[r2SCAN+SOC] Sc4BBi2(001) surface in I4/mmm, 22.4 Å thick film: DOS within ~0.2 eV of E_F = 0.724 states/eV per atom
[GGA-PBEsol] Ga2PdSr(11-20) surface in R-3m, 8.6 Å thick film: DOS within ~0.2 eV of E_F = 0.732 states/eV per atom
[GGA-PBEsol] UIr2Si2 in P4/nmm, (100) surface, 8.1 Å film (remark: not the ground state): vacuum work function = 4.5 eV
[r²SCAN] Ga4InP2As3(100) surface in I-4m2, 8.0 Å thick film: ionization potential (IP) = 5.3 eV